Computed values

Sc<sub>2</sub>TiN<sub>3</sub> in Immm by r²SCAN, with independent particles => film's extinction coefficient k at 193 nm 1.57, film's refractive index n at 193 nm 2.19, thickness for an optical density of 3 at 193 nm 67 nm
CaAg<sub>2</sub>S<sub>2</sub> in P-3m1 by r²SCAN with the gap of HSE06, with independent particles => film's extinction coefficient k at 193 nm 1.70, film's refractive index n at 193 nm 2.45
NaSn2S4 in R-3m by r²SCAN, with independent particles => film's extinction coefficient k at 193 nm 1.99, film's refractive index n at 193 nm 2.03
Cu2Ta4O11 in C2/c by r²SCAN+U with the gap of HSE06, with independent particles => film's extinction coefficient k at 193 nm 1.31, film's refractive index n at 193 nm 2.27
Sr<sub>3</sub>Mg<sub>4</sub>Zn<sub>2</sub>N<sub>6</sub> in C2/m by r²SCAN with the gap of HSE06, with independent particles => film's extinction coefficient k at 193 nm 1.12, film's refractive index n at 193 nm 2.21
Nd<sub>2</sub>Cd<sub>6</sub>O<sub>9</sub> in P-31m by r²SCAN with the gap of HSE06, with independent particles => film's extinction coefficient k at 193 nm 0.51, film's refractive index n at 193 nm 2.15
neodymium oxytungstate in P2<sub>1</sub>2<sub>1</sub>2<sub>1</sub> by r²SCAN+U with the gap of HSE06, with independent particles => film's extinction coefficient k at 193 nm 1.22, film's refractive index n at 193 nm 2.18
ScMo<sub>2</sub>B<sub>6</sub> in R-3m by r²SCAN, with independent particles => film's extinction coefficient k at 193 nm 1.97, film's refractive index n at 193 nm 2.05, thickness for an optical density of 3 at 193 nm 53 nm
pyrophanite (MnTiO3) in R-3 by r²SCAN+U with the gap of HSE06, with independent particles => film's extinction coefficient k at 193 nm 1.00, film's refractive index n at 193 nm 2.41
Hg<sub>3</sub>In<sub>6</sub>P<sub>5</sub>S<sub>4</sub> in I-4m2 by r²SCAN+rVV10, with independent particles => film's extinction coefficient k at 193 nm 2.12, film's refractive index n at 193 nm 1.63, thickness for an optical density of 3 at 193 nm 51 nm
SrGeN2 in P21/c by r²SCAN with the gap of HSE06, with independent particles => film's extinction coefficient k at 193 nm 1.14, film's refractive index n at 193 nm 2.73
Rh3AgIn4 in P4/mmm by r²SCAN, with independent particles => film's extinction coefficient k at 193 nm 1.84, film's refractive index n at 193 nm 1.82, thickness for an optical density of 3 at 193 nm 58 nm
Pt<sub>2</sub>GeTe in Pmc2<sub>1</sub> by r²SCAN, with independent particles => film's extinction coefficient k at 193 nm 2.03, film's refractive index n at 193 nm 1.62, thickness for an optical density of 3 at 193 nm 53 nm
SrMgZnN<sub>2</sub> in P-3m1 by r²SCAN with the gap of HSE06, with independent particles => film's extinction coefficient k at 193 nm 1.13, film's refractive index n at 193 nm 2.21
ZnHf<sub>4</sub>Se<sub>8</sub> in Pmma by r²SCAN, with independent particles => film's extinction coefficient k at 193 nm 1.97, film's refractive index n at 193 nm 2.28, thickness for an optical density of 3 at 193 nm 53 nm
BaZnOSe in R3m by r²SCAN with the gap of HSE06, with independent particles => film's extinction coefficient k at 193 nm 1.13, film's refractive index n at 193 nm 2.52
quadruple perovskite calcium copper titanate by r²SCAN+U with the gap of HSE06, with independent particles => film's extinction coefficient k at 193 nm 1.52, film's refractive index n at 193 nm 1.86
IrPtSb<sub>3</sub> in R-3 by r²SCAN, with independent particles => film's extinction coefficient k at 193 nm 2.03, film's refractive index n at 193 nm 1.45, thickness for an optical density of 3 at 193 nm 54 nm
VO2(M1) in P21/c by r²SCAN+U with the gap of HSE06, with independent particles => film's extinction coefficient k at 193 nm 1.50, film's refractive index n at 193 nm 1.91
platinum(II) sulfide in P4<sub>2</sub>/m by r²SCAN with the gap of HSE06, with independent particles => film's extinction coefficient k at 193 nm 1.88, film's refractive index n at 193 nm 2.22
ZnIn<sub>4</sub>ON<sub>4</sub> in Cmc2<sub>1</sub> by r²SCAN+rVV10 with the gap of HSE06, with independent particles => film's extinction coefficient k at 193 nm 1.20, film's refractive index n at 193 nm 2.16
As<sub>2</sub>O<sub>2</sub>S in P2<sub>1</sub>/c by r²SCAN+rVV10 with the gap of HSE06, with independent particles => film's extinction coefficient k at 193 nm 1.34, film's refractive index n at 193 nm 2.16
TiWRe<sub>2</sub> in Fm-3m by r²SCAN, with independent particles => film's extinction coefficient k at 193 nm 3.43, film's refractive index n at 193 nm 1.33, thickness for an optical density of 3 at 193 nm 31 nm
ZnAs<sub>2</sub>Cl<sub>2</sub> in P-3m1 by r²SCAN with the gap of HSE06, with independent particles => film's extinction coefficient k at 193 nm 1.43, film's refractive index n at 193 nm 1.81
Ba<sub>4</sub>CaTiNb<sub>2</sub>O<sub>12</sub> in Fd-3m by r²SCAN with the gap of HSE06, with independent particles => film's extinction coefficient k at 193 nm 1.21, film's refractive index n at 193 nm 2.18
FeZn<sub>7</sub> in Fm-3m by r²SCAN, with independent particles => film's extinction coefficient k at 193 nm 2.10, film's refractive index n at 193 nm 0.49
Bi<sub>2</sub>MgO<sub>4</sub> in P4<sub>2</sub>/mbc by r²SCAN+rVV10 with the gap of HSE06, with independent particles => film's extinction coefficient k at 193 nm 1.35, film's refractive index n at 193 nm 2.21
CsCdInS<sub>3</sub> in Cmcm by r²SCAN with the gap of HSE06, with independent particles => film's extinction coefficient k at 193 nm 1.64, film's refractive index n at 193 nm 1.97
Hf<sub>3</sub>CN in C2/m by r²SCAN, with independent particles => film's extinction coefficient k at 193 nm 1.45, film's refractive index n at 193 nm 2.18
Ti<sub>2</sub>VO<sub>6</sub> in P4<sub>2</sub>/mnm by r²SCAN+U with the gap of HSE06, with independent particles => film's extinction coefficient k at 193 nm 1.60, film's refractive index n at 193 nm 2.25
BaMg3GeN4 in Cm by r²SCAN with the gap of HSE06, with independent particles => film's extinction coefficient k at 193 nm 1.21, film's refractive index n at 193 nm 2.36
cadmium metavanadate in C2/m by r²SCAN+U with the gap of HSE06, with independent particles => film's extinction coefficient k at 193 nm 1.13, film's refractive index n at 193 nm 2.47